formula; symmetry; case; theory; remark; result
tetragonal Y4Sb3O; P4/nmm, no. 129; (001) slab; r²SCAN; -; work function 3.8 eV
rhombohedral Sc3Co7B2 (scandium cobalt boride); R-3m, no. 166; -; r²SCAN; -; "largest atomic moment 1.79 μB; magnetisation 0.00 T; size of the spin polarisation at Fermi level 0.00 %; lead of parallel spins over the best other order -25 meV per magnetic atom"
rhombohedral Nd3YSe6 (neodymium yttrium selenide); R3, no. 146; -; r²SCAN; -; volume 31 Å³ per atom
cubic Cs3LaF6 (cesium lanthanum fluoride); Ia-3, no. 206; -; HSE06; -; calculated least direct gap 7.25 eV
W2Co; P42/mnm; (001) surface; r²SCAN; -; surface energy 3.2 J/m²
monoclinic LiGe10MoTe8Se4; Cm, no. 8; (001) slab; r²SCAN+rVV10; -; surface energy 0.5 J/m²
K2Na4(O2)3; Pbca; -; r²SCAN+rVV10; -; volume 14 Å³ per atom
tetragonal Mg2InPN4; I-42m, no. 121; (102) slab; r²SCAN+rVV10; -; ionization potential 4.8 eV
cubic Ca2BeWO6 (calcium beryllium tungsten oxide); Fm-3m, no. 225; -; r²SCAN; -; "shear modulus 66.2 GPa; Young's modulus 176 GPa"
monoclinic Na3PtO4 (sodium platinum oxide); P2/c, no. 13; -; r²SCAN; -; calculated least direct gap 0.15 eV
Ba4AsO2; R-3m; -; rev-vdW-DF2; -; formation energy -1.8 eV per atom
triclinic Li12Mo5O20(AsO4); P1, no. 1; -; r²SCAN; -; volume 13 Å³ per atom
monoclinic Cs2Ga2O(BO3)2; P21/c, no. 14; -; r²SCAN; -; "density 4.22 g/cm³; energy above competing phases -33 meV/atom; cohesive energy 5.35 eV/atom"
hexagonal GeSi4C5; P63mc, no. 186; -; a fit to the RPA's screening (on r²SCAN's bands); -; inverse range of the screening 1.42 Å⁻¹
tetragonal TiV2MoO10 (titanium vanadium molybdenum oxide); P4/n, no. 85; -; HSE06; -; calculated least direct gap 2.61 eV
tetragonal Ta-Nb-Pd compound Ta10NbPd; P4/mmm, no. 123; -; r²SCAN; -; bulk modulus 204 GPa
Ni3Al4O9; Cm; -; r²SCAN; -; volume 9 Å³ per atom
triclinic Ge5Nb12SiTe24; P-1, no. 2; -; HSE06; -; calculated band gap 0.2 eV
BaCH4; Pnma; -; r²SCAN; -; volume 12 Å³ per atom
cubic Rb6Mo2O9 (rubidium molybdenum oxide); Fm-3m, no. 225; -; r²SCAN; -; "shear modulus 9 GPa; Young's modulus 24 GPa"
MgO2; Pnnm; -; r²SCAN+rVV10; -; "mean surface energy of the equilibrium shape 1.17 J/m²; share of the equilibrium shape on its main form of face 70 %; flatness of the equilibrium shape 1.23; elongation of the equilibrium shape 1.05; sphericity of the equilibrium shape 0.80; formation energy of a 5 nm particle -1.798 eV per atom"
TaMo2Te5I; Pmmn; (010) surface; r²SCAN+rVV10; -; ionization potential 4.8 eV
trigonal MnRuRh2GaSi; P3m1, no. 156; -; r²SCAN; -; formation energy -0.7 eV per atom
monoclinic Zn14InGa3O20 (zinc indium gallium oxide); P21/m, no. 11; -; r²SCAN; -; "shear modulus 47 GPa; Young's modulus 128 GPa"
triclinic Li3Y7Ge2S8; P1, no. 1; -; HSEsol; -; net magnetic moment 0.0 μB per atom
hexagonal BeAl2C2 (beryllium aluminum carbide); P63/mmc, no. 194; -; r²SCAN; -; "shear modulus 149 GPa; Young's modulus 350 GPa"
orthorhombic Mg3Ga8Al2Sn3P16; Pmn21, no. 31; -; HSE06; -; calculated band gap 2.0 eV
Ba2SrMgTa2O9; P63/mmc; (10-11) surface; r²SCAN; may be polar; surface energy 1.2 J/m²
triclinic Li3La8CuNb4O24; P-1, no. 2; -; r²SCAN; -; calculated band gap 1.0 eV
orthorhombic RbScCr2O8 (rubidium scandium chromium oxide); Pnma, no. 62; -; r²SCAN; -; net magnetic moment 0.0 μB per atom
orthorhombic Ru5Si4 (ruthenium silicide); Pnma, no. 62; (102) slab; r²SCAN; -; surface energy 2.2 J/m²
tetragonal WMoB2 (tungsten molybdenum boride); I41md, no. 109; (110) slab; LDA; -; surface energy 3.1 J/m²